Computed values

1. a Ge dangling bond (backed by three Ge) near the interface of GeO2 on Ge(111), 0.8 Å into the Ge from interface 2, Fermi level at the VBM of Ge, against H2 molecules: HISS (remark: one site in one model; not checked against measurements) formation energy from the H-passivated site (charge +1) 1.02 eV, formation energy from the H-passivated site (charge 0) 0.92 eV, formation energy from the H-passivated site (charge -1) 1.37 eV
2. pristine (0001) facet of α-phase Al2O3, Ti atom (bonded to 4 Br, and to 3 O of the surface) of intact adsorbed TiBr4, adsorbed at a surface density of 0.73 × 10¹⁴ per cm²: HSE06 ΔSCF on r2SCAN+rVV10 geometries (remark: not checked against measurements; partly dissociated, with a bond stretched by over 18%; less sure, as electrons probably drifted into a level that the hole pulls down; less sure for a transition metal in a compound) core-level Ti 2p3/2 binding-energy shift (relative to Ti bonded to 4 Br in gaseous TiBr4) -0.80 eV
3. amorphous phase of In-Ga-Zn-O with 2:3:1 cation stoichiometry, O atom (bonded to 2 In and 1 Zn; 2.28 Å from the defect) at an O vacancy holding one H (charge -1; as H on metal; the missing O was bonded to 2 In and 1 Ga; nearest metals In at 1.6 Å, Ga at 2.4 Å, In at 2.4 Å, Ga at 2.8 Å and Zn at 3.1 Å): r²SCAN (remark: such values missed their lab check; a learned potential made the glass; metals trap two of the electrons, and in HSE06 such forms are almost never as stable as charge +1) quadrupole coupling C_Q of ¹⁷O 3.19 MHz, field-gradient asymmetry η 0.81
4. amorphous phase of In-Ga-Zn-O with 5:1:6 cation stoichiometry, In atom (neighbours O at 2.08, 2.08, 2.09 and 2.41 Å; H at 1.71 Å; nearest metal Zn at 2.84 Å; 1.71 Å from the defect) at an O vacancy with one H 3.3 Å away (charge -1; as H on metal; the missing O was bonded to 2 In and 2 Zn; the metals nearest to the vacant site are In at 1.6 Å, Zn at 1.8 Å, Zn at 2.0 Å, Zn at 2.3 Å and Zn at 3.6 Å): HSE06 ΔSCF on r2SCAN geometries (remark: not checked against measurements; a learned potential made the glass; it may ionize in a larger cell; metals trap two of the electrons, and in HSE06 such forms are almost never as stable as charge +1; without the cell's charged background, about 0.2 eV higher per unit of positive charge) core-level In 3d binding-energy shift (relative to its element's mean in the defect-free film) -0.51 eV
5. cubic Y2O3, silicon-germanium pair (Si_Y–Ge_Y), charge +1, spin 1/2, on the Y site with 6 O at a mean 2.28 Å and the Y site with 6 O at a mean 2.28 Å, about C1 symmetry, nucleus: Ge with 3 O at 1.82 to 1.89 Å, part of the defect and with the most spin: DD-PBE0 on HSE06 geometries (remark: this charge is never the stable one) net spin on the atom (in its Voronoi cell) 0.500 electrons
6. amorphous SiBCN with 8 at.% H (Si28B24N54C8H10 model), one Xe atom, min.-energy site, 1 cell, d(center–nearest atom) = 3.05 Å in pristine glass, min. contact d(Xe···N) = 3.22 Å: PBE0-D3(BJ) on r2SCAN+rVV10 geometries (remark: not checked against measurements; the glass is a bond-switching model; bonds of the glass change; counted from a lower form of the glass) solution energy (from the free gas, negative if bound) -0.30 eV
7. hydroxylated (-111) facet of m-HfO2 bearing 2.3 terminal and 2.3 bridging OH groups plus 2.3 adsorbed H2O per nm², O atom (in C5HF6O2; bonded to C, and to Hf of the surface) of reacted hexafluoroacetylacetone (enol) (split into C5HF6O2 (on Hf) and H (on O)), adsorbed at a surface density of 0.76 × 10¹⁴ per cm²: PBEsol ΔSCF on r2SCAN+rVV10 geometries (remark: its lab check passed, but had no case like this; other products may be lower) core-level O 1s binding energy (from the vacuum level of the adsorbate-free surface, calibrated to one measured line) 537.00 eV, core-level O 1s binding-energy shift (relative to the substrate's own line) 2.11 eV
8. 2×1-reconstructed Si(001), otherwise H-terminated, reaction PCl3(g) → PCl2* + Cl* (dissociative adsorption) at neighbouring atoms of two dimers in one row (bare Si and bare Si), in-plane supercell area 2.36 nm²: rev-vdW-DF2//r2SCAN+rVV10 (remark: not checked against measurements) adsorption energy before reaction (negative if bound) -1.24 eV, reaction energy (from the separated reactants to the product) -3.24 eV
9. a (111) superlattice of perovskite BaTiO3 and BaSnO3, 3 and 1 cation planes in turn, stress-free, space group R-3m, pseudocubic axes a ≤ b ≤ c: LDA (remark: not checked against measurements) lattice constant a 3.974 Å, lattice constant b 3.974 Å, lattice constant c 3.974 Å, volume per formula unit 62.76 Å³, mean bond angle at the anions that join octahedra 179.9 degrees
10. cubic GaP, substitutional hafnium on the gallium site, charge -1, spin 1, about C3v symmetry, nucleus: Hf with 4 P at 2.48 to 2.49 Å, part of the defect and with the most spin: DD-PBE0 on HSE06 geometries (remark: hardly checked against measurements for such a metal; the orbital term is left out, and may be large; the isotropic part lacks core polarization) isotropic ¹⁷⁷Hf hyperfine coupling a -2.49 MHz, axial ¹⁷⁷Hf hyperfine coupling b (A∥ = a + 2b) -0.80 MHz
11. the first transition state in the aqueous cleavage of the Ta-N bond of TaO(OH)2-NHTaO(OH)2 (a cluster model of the oxidised surface of a nitride of Ta) by HF2⁻, 3 further explicit waters, etchant at 1 mol/L, a path on which the metal first binds the new group; at this point: Ta-F forms: B3LYP-D4/C-PCM Ta-N distance (bond to the leaving group) 2.198 Å, magnitude of the imaginary frequency 95 cm-1, Ta-F distance (forming bond) 3.044 Å, angle between the forming bond and the bond to the leaving group 95 degrees
12. an extra Bi atom in amorphous Ti47N33O20, relaxed from the largest voids, mean over sites: RPBE on r2SCAN geometries (remark: the same calculation in r2SCAN missed its lab check; a learned potential made the glass; other atoms move most in some hops; single hops understate the barrier to diffusion) barrier of the easiest single hop 2.21 eV, solution energy at the easiest hop's saddle (against bulk Bi) 4.49 eV